| formula | symmetry | method | remark | mixing energy relative to Sc4BiS3 and Sc4BiTe3 in the Pmmm structure [meV per atom] |
|---|---|---|---|---|
| Sc4BiTeS2 | Pmmm | vdW-DF-cx | doubtful: it includes the strain energy of another functional's geometry | 127.6 |